First-principles data

When the (010) facet of GeO4Zr (No. 14) (film 7.0 angstroms in thickness) is calculated with r2SCAN+rVV10, the EA is 4.4 eV.

When the (100) facet of O6Ta2V (No. 136) (film 9.5 angstroms in thickness) is calculated with r2SCAN+rVV10 (remark: not the ground state), the EA is 4.8 eV.

When the (110) facet of half-Heusler AsLiZn (No. 216) (film 12.5 angstroms in thickness) is calculated with r²SCAN, the EA is 2.8 eV.

When the (100) facet of AgFSrTe (No. 129) (film 8.6 angstroms in thickness) is calculated with LDA, the EA is 2.4 eV.

We ran r²SCAN on the (100) facet of Ge3O8Zn2 (No. 12) (film 4.8 angstroms in thickness) and found that its EA is 3.1 eV.

When the (110) surface of Ag2HgGeS2Te2 (Fmm2) (12.0 Å film) is calculated with LDA, the EA is 4.5 eV.

We ran GGA-PBEsol on the (110) facet of Cl2IRbSn (No. 2) (film 9.2 angstroms in thickness) and found that its EA is 3.0 eV.

When the (110) facet of BiIrTh (No. 216) (film 9.6 angstroms in thickness) is calculated with HISS, the EA is 3.3 eV.

When the (010) facet of AsMgPSi (No. 9) (film 12.4 angstroms in thickness) is calculated with HSE06, the EA is 4.1 eV.

We ran HSE06 on the (001) facet of orthorhombic NiO3Y (film 5.1 angstroms in thickness) and found that its EA is 5.4 eV.

When the (010) facet of AlCdCuTe3 (No. 8) (film 6.5 angstroms in thickness) is calculated with r²SCAN, the EA is 4.1 eV.

We ran rev-vdW-DF2 on the (100) facet of ordered GaP0.75Sb0.25 (No. 121) (film 11.2 angstroms in thickness) and found that its EA is 4.7 eV.

We ran HLE17 on the (11-20) facet of HgIn4P4S (No. 160) (film 6.2 angstroms in thickness) and found that its EA is 5.0 eV.

We ran LDA on the (110) facet of BCuO2 (No. 122) (film 15.2 angstroms in thickness) and found that its EA is 4.1 eV.

When the (11-20) facet of FLuS (No. 166) (film 7.8 angstroms in thickness) is calculated with GGA-PBEsol, the EA is 3.0 eV.

When the (110) facet of AsRhTi (No. 216) (film 4.1 angstroms in thickness) is calculated with r²SCAN, the EA is 3.8 eV.

When the (001) facet of O4SiSr2 (No. 70) (film 6.4 angstroms in thickness) is calculated with r²SCAN, the EA is 2.0 eV.

When the (100) surface of In5GaSb6 (C2) (6.8 Å film) is calculated with r2SCAN+D4, the EA is 4.3 eV.

When a sheet of W2SeTe3 (Pmc21) (1 layer) is calculated with HSE06 (remark: doubtful), the EA is 3.3 eV.

We ran r²SCAN on the (100) facet of AuS2Sb (No. 2) (film 10.7 angstroms in thickness) and found that its EA is 4.2 eV.

We ran GGA-PBEsol on the (11-20) facet of ordered Cd0.8Hg0.2Se (No. 160) (film 6.5 angstroms in thickness) and found that its EA is 4.3 eV.

When a sheet of PtSnMoS6 (P312) (1 layer) is calculated with HSE12s, the EA is 5.6 eV.

We ran PBEsol+SOC on the (110) facet of Li4O5U (No. 87) (film 4.7 angstroms in thickness) and found that its EA is 3.2 eV.

We ran rMS-RPBEl on the (10-11) facet of Mg2O8P2Sr (No. 147) (film 3.9 angstroms in thickness) and found that its EA is 1.8 eV.